We ran r2SCAN ΔSCF on r2SCAN+rVV10 geometries on a surface Cu atom (bonded to 9 Cu, and to O of the adsorbate; 0.1 Å above the adsorbate-free surface's top heavy atom; one of 5 alike) beside reacted Ge(OMe)4 (split into C3H9GeO3 (on Cu) and CH3O (on Cu)) on bare Cu(111) (coverage 1.14 per nm²) (remark: its lab check passed, but had no case like this; other products may be lower) and found that its core-level Cu 2p3/2 binding energy (from the Fermi level, calibrated to one measured line) is 932.45 eV, its core-level Cu 2p3/2 binding-energy shift (relative to the substrate's own line) is -0.35 eV, its initial-state part of the Cu 2p3/2 shift (relative to the substrate's own line) is -0.38 eV and its final-state (screening) part of the Cu 2p3/2 shift (relative to the substrate's own line) is 0.03 eV.